First-principles data

C36H44 (P-1, triclinic) | r²SCAN+rVV10 | electron effective mass m*: 3.60 m0